{"formula": "amorphous SiO2 with one OH group per six Si atoms (Si36O75H6 model)", "case": "reaction Si-OH + NH3 → Si-NH2 + H2O of one molecule with one Si-OH bond, at one 1.61 Å bond in a linkage with Si–O–H angle 125°, chosen for a low saddle-point energy, nearest neighbours 4 O for the attacked Si and 1 H plus 1 Si for the leaving O", "xc": "transition-state theory on r²SCAN+rVV10", "remark": "not checked against measurements; the glass is a bond-switching model; other bonds change too; may be several orders of magnitude too high; includes the molecule's move from another atom, where it may react more easily; rough, as the saddle's unstable mode wasn't resolved; no tunnelling or back reaction", "decadic logarithm of the rate coefficient in s⁻¹ for a molecule in the site neighbouring the bond at 25 °C": -7.8}
{"formula": "gas-phase reaction Al(CH3)2Cp → Al(CH3) + cyclo[CH(CH3)CHCHCHCH]", "xc": "transition-state theory on PBE0-D3(BJ) with Lindemann falloff", "remark": "the same calculation in ωB97M-V missed its lab check on main-group rates", "base-10 logarithm of the reaction rate constant in s⁻¹ at 300 °C in N2 at 100 Pa": -15.2}